According to GGA-PBEsol, CdHgZn$_{2}$Se$_{4}$ [P$\bar{4}$2m, No. 111] has a bulk modulus K of 58 GPa. At the PBEsol+D3(BJ) level, In3AlAs2Sb2 [Cmm2] shows a ΔH$_{f}$ of -0.06 eV/atom. At the HSE level, Mg$_{4}$GeSe$_{5}$ [I4/m, No. 87] (+1.5% biaxial strain in the (001) plane) shows a computed band gap of 1.49 eV. According to r²SCAN, Mg$_{6}$La$_{4}$CuAg [Fmm2, No. 42] has a mass density of 4.537 g/cm3, an average distance from each atom to its closest neighbor of 3.068 Å, an a-axis length of 6.870 Å, a unit cell dimension b of 10.36 Å, a cell parameter along the c axis of 17.95 Å and an average nearest-neighbor distance around Ag (CN = 11) of 3.276 Å. At the GGA-PBEsol level, Sn$_{5}$CdS$_{6}$ [C2/m, No. 12] shows a G$_{VRH}$ of 25.61 GPa, a Young's modulus E in the Hill approximation of 67.15 GPa, a ν$_{VRH}$ of 0.311, an isotropic aggregate V$_{P}$ of 4.173 km/s, a shear sound speed (polycrystalline) of 2.184 km/s and a θ$_{D}$ from elastic constants of 255.2 K. According to r²SCAN, Ba$_{2}$SeH$_{2}$ [I4/mmm, No. 139] has a volume of 24.3 Å3/atom. According to HSE, HfNbCGa [P6$_{3}$mc, No. 186] has a computed band gap of 0.00 eV. At the rev-vdW-DF2 level, Ag$_{2}$CdHfSe$_{2}$Te$_{2}$ [Fmm2, No. 42] (remark: doubtful: it includes the strain energy of another functional's geometry) shows a ΔH$_{f}$ of -0.40 eV/atom. At the r²SCAN level, SnC [P42/mnm] shows a volume of 16.9 Å3/atom. At the HISS level, MoTiCN [P2/m, No. 10] shows a near-Fermi-level density of states (DOS, window half-width ≈ 0.2 eV) of 0.278 states/eV per atom. At the DFT-LDA level, InGaAlBAs$_{2}$N$_{2}$ [P1, No. 1] (remark: doubtful: it includes the strain energy of another functional's geometry) shows an alloy formation enthalpy from the I$\bar{4}$ parent compounds InGaAlBAs$_{4}$ and InGaAlBN$_{4}$ of 129.6 meV per atom. At the EAM (force field) level, Pd2Ag3 [R-3m] shows a C$_{44}$ of 31.75 GPa, a ν$_{VRH}$ of 0.365, an isotropic aggregate V$_{P}$ of 4.001 km/s, a shear sound speed (polycrystalline) of 1.846 km/s and a θ$_{D}$ from elastic constants of 245.9 K. At the r²SCAN level, Au$_{3}$Sn$_{6}$BiSb$_{2}$ [C2/m, No. 12] shows a ΔH$_{f}$ of -0.02 eV/atom. At the DFT-LDA level, Be$_{5}$Zr [P6/mmm, No. 191] shows a computed band gap of 0.00 eV. At the MACE-MPA-0 (machine-learned potential) level, ReNiB2 [Amm2] (remark: doubtful: it relaxed to a cell whose proportions differ from the given one's by over 8%) shows a ΔH$_{f}$ of -0.16 eV/atom. At the r²SCAN level, Zr$_{2}$Hf$_{2}$CoIrSi$_{4}$ [C222, No. 21] (on the lattice of Zr2Ta2CoIrSi4) shows a near-Fermi-level density of states (DOS, window half-width ≈ 0.2 eV) of 0.497 states/eV per atom, a spin polarization near the Fermi level of 1.96 % and a largest single-site spin moment (m$_{max}$) of 1.358 μB. At the GAM level, KAlSi [P$\bar{6}$m2, No. 187] shows a computed band gap of 0.49 eV. According to r²SCAN, the aluminum indium tungsten oxide AlInWO6 [P312, #149] (+1% biaxial strain in the (10-10) plane) has a softest optical mode frequency at q = 0 (negative if unstable) of 114.8 cm⁻¹, a one-third of the trace of the high-frequency dielectric tensor of 5.275 and a polarization-averaged long-wavelength refractive index of 2.297. According to GGA-PBEsol, LaCu$_{5}$F$_{8}$ [I$\bar{4}$m2, No. 119] has a softest optical mode frequency at q = 0 (negative if unstable) of -75.55 cm⁻¹. According to r²SCAN, ScZrNi2 [Cmmm] has a volume of 16.0 Å3/atom. According to optB88-vdW, W$_{2}$Mo [Cmcm, No. 63] has a near-Fermi-level density of states (DOS, window half-width ≈ 0.2 eV) of 0.522 states/eV per atom. At the GGA-PBEsol level, NaLiSeO4 [I-4] shows a softest optical mode frequency at q = 0 (negative if unstable) of 117.2 cm⁻¹, a one-third of the trace of the high-frequency dielectric tensor of 2.351, a polarization-averaged long-wavelength refractive index of 1.533 and an optical birefringence (extraordinary minus ordinary) of 0.011. At the HSE level, SrNiAuCd [R3m, No. 160] (on the lattice of SrNiAuZn) shows a softest optical mode frequency at q = 0 (negative if unstable) of 78.15 cm⁻¹. According to r²SCAN, Pb$_{2}$Zn$_{4}$S$_{5}$Se [R3m, No. 160] has a volume of 24.4 Å3/atom. At the GGA-PBEsol level, Hf$_{2}$CuGa [Fm$\bar{3}$m, No. 225] shows a bulk modulus K of 138 GPa. According to GGA-PBEsol, Hg$_{2}$ZnSeTe$_{2}$ [Cm, No. 8] has a bulk modulus K of 48 GPa. At the PET-OMat-S (machine-learned potential) level, ZrAgGa$_{5}$ [P4/mmm, No. 123] (remark: without LO-TO splitting) shows an ω$_{max}$(Γ) of 205 cm⁻¹. According to r²SCAN, AgCuO2 [Pmmm] has a shear sound speed (polycrystalline) of 1.364 km/s and a θ$_{D}$ from elastic constants of 198.0 K. At the BEEF-vdW level, Fr$_{3}$YF$_{6}$ [I4/m, No. 87] shows a m$_{e}$* of 0.44 m_e. At the HSE06+D3 level, BCl [P4$_{2}$/nmc, No. 137] (at 1 GPa) shows a softest optical mode frequency at q = 0 (negative if unstable) of 41.85 cm⁻¹. At the GGA-PBEsol level, WZnAl$_{2}$ [Fmmm, No. 69] (remark: doubtful: it relaxed to a cell whose proportions differ from the given one's by over 8%) shows a computed band gap of 0.00 eV. At the r²SCAN level, BaAgZn$_{2}$ [Fm$\bar{3}$m, No. 225] (on the lattice of BaMgZn2) shows a near-Fermi-level density of states (DOS, window half-width ≈ 0.2 eV) of 0.896 states/eV per atom, a mean magnitude of the group velocity on the Fermi surface of 4.231 10⁵ m/s, a direction-averaged Drude plasma frequency of 4.473 eV and a (ρλ)_avg over directions of 11.33 10⁻¹⁶ Ω m².